Computed values

ZrF4 [P21/c] / r2SCAN, of the electrons alone, at long wavelengths / optical index n: 1.647 / double refraction: 0.036 [lab value: ZrF4 (monoclinic, C2/c): refractive index = 1.59 (at 589 nm, single value)]
barium lead titanium oxide (BaPbTi2O6) [R3m, #160] / HSE06 / calculated VBM–CBM gap: 3.73 eV
yttrium cobalt silicide (YCo2Si2) [I4/mmm, #139] / r²SCAN / intrinsic resistivity at 300 K: 12.1 uOhm cm
PbTaSe2 [P-6m2] / phonons alone in PBEsol, at 300 K / electron λ_mfp(300 K): 7.8 nm
TaI2ClF6 [C2/c] / r²SCAN / main component V_zz of the iodine EFG tensor: 210.36 10²¹ V/m² / EFG asymmetry parameter η at I: 0.05 / highest ¹²⁷I NQR frequency: 1049.3 MHz
palladium copper hydride (Pd2CuH3) [Imm2, #44] / r²SCAN / atomic volume: 8.8 Å³ per atom
zirconium hydride (ZrH3) [Pm-3n, #223] / r²SCAN / net magnetization: 0.00 μ_B/atom
intermetallic Li2SrHg [Fm-3m, #225] / r2SCAN, from the optical spectrum / plasma frequency of the conduction electrons: 4.31 eV